DFT results

Q: What does r²SCAN give for monoclinic Ni8PtB2 in C2/m, monoclinic?
A: The nickel 3d density of states at the Fermi energy per eV per nickel atom is 0.87, the platinum 5d density of states at the Fermi energy per eV per platinum atom is 1.00 and the boron 2p density of states at the Fermi energy per eV per boron atom is 0.11.

Q: What does r²SCAN give for YFe4Ge2 in P42/mnm?
A: The yttrium 4d density of states at the Fermi energy per eV per yttrium atom is 0.37, the iron 3d density of states at the Fermi energy per eV per iron atom is 0.56, the germanium 4s density of states at the Fermi energy per eV per germanium atom is 0.021 and the germanium 4p density of states at the Fermi energy per eV per germanium atom is 0.33.

Q: What does r²SCAN give for cubic MnPtCuGa in F-43m, cubic?
A: The manganese 3d density of states at the Fermi energy per eV per manganese atom is 0.37, the platinum 5d density of states at the Fermi energy per eV per platinum atom is 0.23, the copper 3d density of states at the Fermi energy per eV per copper atom is 0.094, the gallium 4s density of states at the Fermi energy per eV per gallium atom is 0.054 and the gallium 4p density of states at the Fermi energy per eV per gallium atom is 0.31.

Q: What does r²SCAN give for tetragonal ZrPtAu in I4mm, tetragonal?
A: The zirconium 4d density of states at the Fermi energy per eV per zirconium atom is 0.54, the platinum 5d density of states at the Fermi energy per eV per platinum atom is 0.13 and the gold 5d density of states at the Fermi energy per eV per gold atom is 0.034.